Relaxed structures from a DFT study of these cases, among others:
- the reaction HBr(g) → HBr(surface, split or whole) on initially bare tetragonal SrTiO3(001), SrO-ended, after adsorbing 0.8 HBr per nm²
- the reaction HBr(g) → HBr(surface, split or whole) on initially bare tetragonal SrTiO3(001), SrO-ended, after adsorbing 2.5 HBr per nm²
- the removal of one surface atom as SrBr2(g) on initially bare tetragonal SrTiO3(001), SrO-ended, after adsorbing 2.5 HBr per nm²
- the removal of one surface atom as H2O(g) on initially bare tetragonal SrTiO3(001), SrO-ended, after adsorbing 2.5 HBr per nm²
- the reaction HBr(g) → HBr(surface, split or whole) on initially bare tetragonal SrTiO3(001), SrO-ended, after adsorbing 5.0 HBr per nm²
- the removal of one surface atom as SrBr2(g) on initially bare tetragonal SrTiO3(001), SrO-ended, after adsorbing 5.0 HBr per nm²
- the removal of one surface atom as H2O(g) on initially bare tetragonal SrTiO3(001), SrO-ended, after adsorbing 5.0 HBr per nm²
- the reaction HBr(g) → HBr(surface, split or whole) on initially bare tetragonal SrTiO3(001), SrO-ended, after adsorbing 7.4 HBr per nm²

They can include metastable forms and reference structures, such as a clean host or a free molecule. Learned potentials proposed many of the starting structures, and made any amorphous part.

The surface at one coverage (Br12H12O56Sr24Ti16), relaxed in r2SCAN+rVV10 with the first 40 atoms held:
120
Lattice="11.0046 0 0 0 11.0046 0 0 0 27" pbc="T T F"
O 5.495 0.001 2
O 10.998 0.001 2
O 2.754 2.752 2
O 8.257 2.752 2
O 5.495 5.503 2
O 10.998 5.503 2
O 2.754 8.255 2
O 8.257 8.255 2
Sr 2.751 0.003 2.193
Sr 8.253 0.003 2.193
Sr 5.499 2.754 2.193
Sr 11.001 2.754 2.193
Sr 2.751 5.505 2.193
Sr 8.253 5.505 2.193
Sr 5.499 8.256 2.193
Sr 11.001 8.256 2.193
Ti 5.501 0.002 3.918
Ti 11.003 0.002 3.918
O 1.31 1.441 3.95
O 6.812 1.441 3.95
Ti 2.749 2.753 3.918
Ti 8.252 2.753 3.918
Ti 5.501 5.505 3.918
Ti 11.003 5.505 3.918
O 1.31 6.943 3.95
O 6.812 6.943 3.95
Ti 2.749 8.256 3.918
Ti 8.252 8.256 3.918
O 4.061 1.313 3.957
O 9.564 1.313 3.957
O 4.188 4.064 3.958
O 9.69 4.064 3.958
O 1.437 4.192 3.951
O 6.939 4.192 3.951
O 4.061 6.816 3.957
O 9.564 6.816 3.957
O 4.188 9.567 3.958
O 9.69 9.567 3.958
O 1.437 9.694 3.951
O 6.939 9.694 3.951
Sr 2.755 0.015 5.898
O 2.81 2.751 5.931
Sr 11 2.772 5.888
O 8.303 2.866 5.929
O 5.443 5.427 5.912
Sr 2.829 5.451 5.922
Sr 8.291 5.495 5.936
O 10.891 5.451 5.926
Sr 5.571 8.201 5.902
O 8.297 8.29 5.912
Sr 8.346 10.943 5.934
O 10.99 10.915 5.928
Sr 5.463 2.762 5.973
Sr 0.011 8.301 5.96
O 2.755 8.432 5.952
O 5.323 10.984 5.956
O 6.993 1.225 7.589
O 1.51 6.765 7.592
O 1.526 1.195 7.686
O 6.996 6.713 7.669
O 4.277 7.091 7.744
O 9.775 1.602 7.751
O 1.117 3.979 7.754
O 6.639 9.455 7.762
Ti 0.024 0.216 7.896
Ti 8.134 2.657 7.858
Ti 2.646 2.911 7.894
O 6.715 3.963 7.907
Ti 5.657 5.518 7.894
Ti 0.086 5.624 7.867
O 9.774 7.026 7.892
Ti 2.806 8.094 7.856
Ti 8.359 8.262 7.899
Ti 5.657 10.946 7.862
O 3.849 4.316 7.958
O 9.377 9.807 7.959
O 4.342 1.641 8.125
O 1.077 9.411 8.127
O 3.816 9.924 8.114
O 9.383 4.362 8.167
H 8.828 4.916 8.743
H 4.828 2.164 8.785
H 0.512 8.93 8.754
H 3.317 10.431 8.778
O 10.888 0.433 9.844
O 8.269 2.3 9.79
O 2.281 2.818 9.826
O 0.436 5.468 9.797
O 5.404 5.865 9.815
O 2.849 7.825 9.811
O 7.873 8.284 9.804
O 5.926 10.887 9.822
H 2.683 2.063 10.279
H 7.548 2.704 10.297
Sr 10.729 3.019 10.276
H 8.3 7.568 10.3
H 2.178 8.281 10.338
Sr 5.351 8.403 10.305
H 0.565 0.02 10.396
H 5.478 0.509 10.411
Sr 2.999 5.25 10.379
H 6.044 5.413 10.389
H 0.036 6.145 10.367
Sr 8.502 10.738 10.372
Br 5.249 2.905 11.499
Br 8.407 5.268 11.503
Br 10.818 8.417 11.526
Br 2.923 10.776 11.492
Br 9.62 1.425 12.776
Br 1.337 4.165 12.782
Br 4.175 6.878 12.792
Br 6.92 9.574 12.792
Sr 3.139 1.961 13.696
Sr 7.41 3.192 13.717
Sr 8.764 7.409 13.733
Sr 1.987 8.697 13.734
Br 1.628 0.097 15.331
Br 5.533 1.666 15.329
Br 7.229 5.571 15.381
Br 0.144 7.178 15.386
